First-principles data

the Ga_As substitutional defect near the HfO2/GaAs(110) interface (5.2 Å from interface 1 toward the GaAs bulk, top (110) GaAs/HfO2 boundary, bonds to 4 Ga) was studied in HSE06 (remark: one site in one model; this method missed its lab check; includes rebonding), where its optical (vertical) defect level for charge 0 → -1, referenced to the valence band edge of GaAs equals 1.17 eV, its energy gained by relaxing the defect in charge state -1 from the geometry of charge state 0 equals 0.70 eV, its optical (vertical) defect level for charge -1 → 0, referenced to the valence band edge of GaAs equals 0.13 eV, its energy gained by relaxing the defect in charge state 0 from the geometry of charge state -1 equals 0.34 eV and its configuration-coordinate difference ΔQ between the 0 and -1 charge states equals 6.6 amu^½ Å.
Within HSE06, a Ga vacancy near the interface of Al2O3 on Ga-terminated GaAs(001) (3.2 Å into the GaAs from interface 1, the upper cation-terminated (001) face of GaAs against Al2O3, at a site bonded to 4 As) (remark: one site in one model; a metastable level; not converged with the cell's size; this method missed its lab check) is found to have an optical (vertical) defect level for charge -2 → -3, referenced to the valence band edge of GaAs of 1.02 eV, an energy gained by relaxing the defect in charge state -3 from the geometry of charge state -2 of 0.28 eV, an optical (vertical) defect level for charge -3 → -2, referenced to the valence band edge of GaAs of 0.56 eV, an energy gained by relaxing the defect in charge state -2 from the geometry of charge state -3 of 0.18 eV and a configuration-coordinate difference ΔQ between the -2 and -3 charge states of 3.8 amu^½ Å.